{"compound": "tetragonal ordered Mg₀.₂₅Hg₀.₂₅Zn₀.₅Se", "space_group": "#121", "method": "Boltzmann equation in r2SCAN+rVV10", "Wigner coherence term as a fraction of the total lattice thermal conductivity at 300 K (r2SCAN, Boltzmann transport) [%]": 4.36, "κ_L anisotropy (max/min) at 300 K from the r²SCAN phonon BTE": 1.29, "lattice thermal conductivity along the least conductive direction at 300 K (BTE, r2SCAN) [W/(m·K)]": 2.04, "mean relative spectral width of the phonon modes at 300 K from Boltzmann transport theory at the r²SCAN level [%]": 2.31, "average lattice thermal conductivity at 300 K (r2SCAN+rVV10) [W/(m·K)]": 2.43}
{"compound": "orthorhombic CrCoSi", "space_group": "#62", "method": "Boltzmann equation in r2SCAN", "Wigner coherence term as a fraction of the total lattice thermal conductivity at 300 K (r2SCAN, Boltzmann transport) [%]": 0.82, "mean relative spectral width of the phonon modes at 300 K from Boltzmann transport theory at the r²SCAN level [%]": 0.56}
{"compound": "orthorhombic HgCdPCl", "space_group": "#51", "method": "Boltzmann equation in r2SCAN+rVV10", "Wigner coherence term as a fraction of the total lattice thermal conductivity at 300 K (r2SCAN, Boltzmann transport) [%]": 6.18, "κ_L anisotropy (max/min) at 300 K from the r²SCAN phonon BTE": 2.93, "lattice thermal conductivity along the least conductive direction at 300 K (BTE, r2SCAN) [W/(m·K)]": 0.74, "mean relative spectral width of the phonon modes at 300 K from Boltzmann transport theory at the r²SCAN level [%]": 3.30, "average lattice thermal conductivity at 300 K (r2SCAN+rVV10) [W/(m·K)]": 1.65}
{"compound": "rhombohedral ordered MgSe₀.₇₅S₀.₂₅", "space_group": "#160", "method": "Boltzmann equation in r2SCAN", "Wigner coherence term as a fraction of the total lattice thermal conductivity at 300 K (r2SCAN, Boltzmann transport) [%]": 0.96, "κ_L anisotropy (max/min) at 300 K from the r²SCAN phonon BTE": 1.48, "lattice thermal conductivity along the least conductive direction at 300 K (BTE, r2SCAN) [W/(m·K)]": 12.91, "mean relative spectral width of the phonon modes at 300 K from Boltzmann transport theory at the r²SCAN level [%]": 0.71, "r²SCAN-calculated mean κ_ph at 300 K [W/(m·K)]": 17.1}
{"compound": "orthorhombic InAl₂N₃", "space_group": "#36", "method": "Boltzmann equation in r2SCAN", "Wigner coherence term as a fraction of the total lattice thermal conductivity at 300 K (r2SCAN, Boltzmann transport) [%]": 0.27, "κ_L anisotropy (max/min) at 300 K from the r²SCAN phonon BTE": 1.07, "lattice thermal conductivity along the least conductive direction at 300 K (BTE, r2SCAN) [W/(m·K)]": 61.09, "mean relative spectral width of the phonon modes at 300 K from Boltzmann transport theory at the r²SCAN level [%]": 0.36, "r²SCAN-calculated mean κ_ph at 300 K [W/(m·K)]": 63.68}
{"compound": "orthorhombic SrY₂O₄ (strontium yttrium oxide)", "space_group": "#62", "method": "Boltzmann equation in r2SCAN", "Wigner coherence term as a fraction of the total lattice thermal conductivity at 300 K (r2SCAN, Boltzmann transport) [%]": 10.77, "κ_L anisotropy (max/min) at 300 K from the r²SCAN phonon BTE": 2.49, "lattice thermal conductivity along the least conductive direction at 300 K (BTE, r2SCAN) [W/(m·K)]": 2.87, "r2SCAN average phonon linewidth-to-frequency ratio at 300 K [%]": 2.4, "directionally averaged lattice thermal conductivity κ_L at 300 K from the r2SCAN phonon BTE [W/(m·K)]": 4.37, "measured": "thermal conductivity = 7.6 W/(m K) (polycrystal, 300 K, 98.8% dense, laser flash)"}
{"compound": "stannite-type Cu₂ZnSiTe₄", "method": "Boltzmann equation in r2SCAN", "Wigner coherence term as a fraction of the total lattice thermal conductivity at 300 K (r2SCAN, Boltzmann transport) [%]": 1.38, "κ_L anisotropy (max/min) at 300 K from the r²SCAN phonon BTE": 1.26, "lattice thermal conductivity along the least conductive direction at 300 K (BTE, r2SCAN) [W/(m·K)]": 7.30, "mean relative spectral width of the phonon modes at 300 K from Boltzmann transport theory at the r²SCAN level [%]": 1.02, "directionally averaged lattice thermal conductivity κ_L at 300 K from the r2SCAN phonon BTE [W/(m·K)]": 8.56}
{"compound": "NaLiSe", "space_group": "Pnma", "method": "Boltzmann equation in r2SCAN+rVV10", "Wigner coherence term as a fraction of the total lattice thermal conductivity at 300 K (r2SCAN, Boltzmann transport) [%]": 4.62, "κ_L anisotropy (max/min) at 300 K from the r²SCAN phonon BTE": 1.22, "lattice thermal conductivity along the least conductive direction at 300 K (BTE, r2SCAN) [W/(m·K)]": 3.30, "mean relative spectral width of the phonon modes at 300 K from Boltzmann transport theory at the r²SCAN level [%]": 2.11, "average lattice thermal conductivity at 300 K (r2SCAN+rVV10) [W/(m·K)]": 3.6}
{"compound": "orthorhombic CdBeS₂", "space_group": "#33", "method": "Boltzmann equation in r2SCAN", "Wigner coherence term as a fraction of the total lattice thermal conductivity at 300 K (r2SCAN, Boltzmann transport) [%]": 1.97, "κ_L anisotropy (max/min) at 300 K from the r²SCAN phonon BTE": 1.20, "lattice thermal conductivity along the least conductive direction at 300 K (BTE, r2SCAN) [W/(m·K)]": 7.00, "mean relative spectral width of the phonon modes at 300 K from Boltzmann transport theory at the r²SCAN level [%]": 1.19, "r²SCAN-calculated mean κ_ph at 300 K [W/(m·K)]": 7.7}
{"compound": "tetragonal Al₂SiTe", "space_group": "#122", "method": "Boltzmann equation in r2SCAN", "Wigner coherence term as a fraction of the total lattice thermal conductivity at 300 K (r2SCAN, Boltzmann transport) [%]": 0.67, "κ_L anisotropy (max/min) at 300 K from the r²SCAN phonon BTE": 1.10, "lattice thermal conductivity along the least conductive direction at 300 K (BTE, r2SCAN) [W/(m·K)]": 14.77, "mean relative spectral width of the phonon modes at 300 K from Boltzmann transport theory at the r²SCAN level [%]": 0.67, "r²SCAN-calculated mean κ_ph at 300 K [W/(m·K)]": 15.78}
{"compound": "orthorhombic SrAl₄O₇ (strontium dialuminate)", "space_group": "#62", "method": "Boltzmann equation in r2SCAN", "Wigner coherence term as a fraction of the total lattice thermal conductivity at 300 K (r2SCAN, Boltzmann transport) [%]": 28.60, "mean relative spectral width of the phonon modes at 300 K from Boltzmann transport theory at the r²SCAN level [%]": 2.72}
{"compound": "Cu2ZnSnTe2S2", "space_group": "C2", "method": "Boltzmann equation in r2SCAN+rVV10", "Wigner coherence term as a fraction of the total lattice thermal conductivity at 300 K (r2SCAN, Boltzmann transport) [%]": 1.07, "κ_L anisotropy (max/min) at 300 K from the r²SCAN phonon BTE": 1.11, "lattice thermal conductivity along the least conductive direction at 300 K (BTE, r2SCAN) [W/(m·K)]": 6.59, "mean relative spectral width of the phonon modes at 300 K from Boltzmann transport theory at the r²SCAN level [%]": 1.66, "average lattice thermal conductivity at 300 K (r2SCAN+rVV10) [W/(m·K)]": 7.07}
{"compound": "corundum-type Mg₄Nb₂O₉", "method": "Boltzmann equation in r2SCAN", "Wigner coherence term as a fraction of the total lattice thermal conductivity at 300 K (r2SCAN, Boltzmann transport) [%]": 8.29, "κ_L anisotropy (max/min) at 300 K from the r²SCAN phonon BTE": 1.05, "lattice thermal conductivity along the least conductive direction at 300 K (BTE, r2SCAN) [W/(m·K)]": 7.41, "mean relative spectral width of the phonon modes at 300 K from Boltzmann transport theory at the r²SCAN level [%]": 1.77, "r²SCAN-calculated mean κ_ph at 300 K [W/(m·K)]": 7.53}
{"compound": "trigonal LuSnSbO₆", "space_group": "#149", "method": "Boltzmann equation in r2SCAN", "Wigner coherence term as a fraction of the total lattice thermal conductivity at 300 K (r2SCAN, Boltzmann transport) [%]": 1.16, "κ_ph anisotropy (most conductive over least conductive direction) at T = 300 K in r2SCAN": 1.19, "lowest directional κ_L at 300 K (r2SCAN) [W/(m·K)]": 12.86, "r2SCAN average phonon linewidth-to-frequency ratio at 300 K [%]": 0.8, "directionally averaged lattice thermal conductivity κ_L at 300 K from the r2SCAN phonon BTE [W/(m·K)]": 14.51}
{"compound": "orthorhombic Cd₂BeO₃", "space_group": "#36", "method": "Boltzmann equation in r2SCAN", "Wigner coherence term as a fraction of the total lattice thermal conductivity at 300 K (r2SCAN, Boltzmann transport) [%]": 5.32, "κ_L anisotropy (max/min) at 300 K from the r²SCAN phonon BTE": 1.24, "lattice thermal conductivity along the least conductive direction at 300 K (BTE, r2SCAN) [W/(m·K)]": 4.93, "mean relative spectral width of the phonon modes at 300 K from Boltzmann transport theory at the r²SCAN level [%]": 2.52, "r²SCAN-calculated mean κ_ph at 300 K [W/(m·K)]": 5.54}
{"compound": "trigonal EuIr₂P₂", "space_group": "#154", "method": "Boltzmann equation in r2SCAN", "Wigner coherence term as a fraction of the total lattice thermal conductivity at 300 K (r2SCAN, Boltzmann transport) [%]": 1.67, "mean relative spectral width of the phonon modes at 300 K from Boltzmann transport theory at the r²SCAN level [%]": 0.59}
{"compound": "rhombohedral La₆WO₁₂", "space_group": "#148", "method": "Boltzmann equation in r2SCAN", "Wigner coherence term as a fraction of the total lattice thermal conductivity at 300 K (r2SCAN, Boltzmann transport) [%]": 12.09, "κ_L anisotropy (max/min) at 300 K from the r²SCAN phonon BTE": 1.23, "lattice thermal conductivity along the least conductive direction at 300 K (BTE, r2SCAN) [W/(m·K)]": 3.25, "mean relative spectral width of the phonon modes at 300 K from Boltzmann transport theory at the r²SCAN level [%]": 2.78, "directionally averaged lattice thermal conductivity κ_L at 300 K from the r2SCAN phonon BTE [W/(m·K)]": 3.50}
{"compound": "PbSb2O6-type CaSb2O6", "space_group": "P-31m", "method": "Boltzmann equation in r2SCAN", "Wigner coherence term as a fraction of the total lattice thermal conductivity at 300 K (r2SCAN, Boltzmann transport) [%]": 1.66, "κ_L anisotropy (max/min) at 300 K from the r²SCAN phonon BTE": 2.72, "lattice thermal conductivity along the least conductive direction at 300 K (BTE, r2SCAN) [W/(m·K)]": 6.11, "r2SCAN average phonon linewidth-to-frequency ratio at 300 K [%]": 0.9, "r²SCAN-calculated mean κ_ph at 300 K [W/(m·K)]": 13.1}
{"compound": "ZrMo2O8", "space_group": "C2/c", "method": "Boltzmann equation in r2SCAN", "Wigner coherence term as a fraction of the total lattice thermal conductivity at 300 K (r2SCAN, Boltzmann transport) [%]": 20.91, "κ_L anisotropy (max/min) at 300 K from the r²SCAN phonon BTE": 1.38, "lattice thermal conductivity along the least conductive direction at 300 K (BTE, r2SCAN) [W/(m·K)]": 1.91, "mean relative spectral width of the phonon modes at 300 K from Boltzmann transport theory at the r²SCAN level [%]": 2.89, "r²SCAN-calculated mean κ_ph at 300 K [W/(m·K)]": 2.29}
{"compound": "tetragonal ordered Mg₀.₂₅Hg₀.₅Cd₀.₂₅Te", "space_group": "#121", "method": "Boltzmann equation in r2SCAN", "Wigner coherence term as a fraction of the total lattice thermal conductivity at 300 K (r2SCAN, Boltzmann transport) [%]": 10.36, "κ_L anisotropy (max/min) at 300 K from the r²SCAN phonon BTE": 1.43, "lattice thermal conductivity along the least conductive direction at 300 K (BTE, r2SCAN) [W/(m·K)]": 0.62, "mean relative spectral width of the phonon modes at 300 K from Boltzmann transport theory at the r²SCAN level [%]": 5.26, "directionally averaged lattice thermal conductivity κ_L at 300 K from the r2SCAN phonon BTE [W/(m·K)]": 0.79, "isotropically averaged lattice contribution to the thermal conductivity for a crystallite size of 20 nm at 300 K (DFT, r2SCAN) [W/(m·K)]": 0.409}
{"compound": "orthorhombic Au₂GeO₃", "space_group": "#36", "method": "Boltzmann equation in r2SCAN", "Wigner coherence term as a fraction of the total lattice thermal conductivity at 300 K (r2SCAN, Boltzmann transport) [%]": 3.28, "mean relative spectral width of the phonon modes at 300 K from Boltzmann transport theory at the r²SCAN level [%]": 2.68}
{"compound": "tetragonal NaAlTe₂", "space_group": "#140", "method": "Boltzmann equation in r2SCAN+rVV10", "Wigner coherence term as a fraction of the total lattice thermal conductivity at 300 K (r2SCAN, Boltzmann transport) [%]": 13.94, "κ_L anisotropy (max/min) at 300 K from the r²SCAN phonon BTE": 3.70, "lattice thermal conductivity along the least conductive direction at 300 K (BTE, r2SCAN) [W/(m·K)]": 0.53, "mean relative spectral width of the phonon modes at 300 K from Boltzmann transport theory at the r²SCAN level [%]": 6.82, "directionally averaged lattice thermal conductivity κ_L at 300 K from the r2SCAN phonon BTE [W/(m·K)]": 1.01, "direction-averaged lattice thermal conductivity κ_L for 20 nm grains at 300 K from dispersion-corrected r2SCAN [W/(m·K)]": 0.743}
{"compound": "Mg2In2S5", "space_group": "P-3m1", "method": "Boltzmann equation in r2SCAN+rVV10", "Wigner coherence term as a fraction of the total lattice thermal conductivity at 300 K (r2SCAN, Boltzmann transport) [%]": 3.06, "κ_L anisotropy (max/min) at 300 K from the r²SCAN phonon BTE": 5.90, "smallest principal value of the lattice thermal conductivity tensor at 300 K from r²SCAN with van der Waals interactions [W/(m·K)]": 1.34, "mean fractional phonon linewidth ⟨Γ/ω⟩ at T = 300 K from vdW-corrected r²SCAN [%]": 2.4, "directionally averaged lattice thermal conductivity κ_L at 300 K from the r2SCAN phonon BTE [W/(m·K)]": 5.73}
{"compound": "CaSn2O3", "space_group": "Pnma", "method": "Boltzmann equation in r2SCAN+rVV10", "Wigner coherence term as a fraction of the total lattice thermal conductivity at 300 K (r2SCAN, Boltzmann transport) [%]": 3.00, "r2SCAN+rVV10 anisotropy ratio (max/min) of the lattice thermal conductivity at 300 K": 4.15, "lattice thermal conductivity along the least conductive direction at 300 K (BTE, r2SCAN) [W/(m·K)]": 2.47, "mean fractional phonon linewidth ⟨Γ/ω⟩ at T = 300 K from vdW-corrected r²SCAN [%]": 2.2, "directionally averaged lattice thermal conductivity κ_L at 300 K from the r2SCAN phonon BTE [W/(m·K)]": 6.07}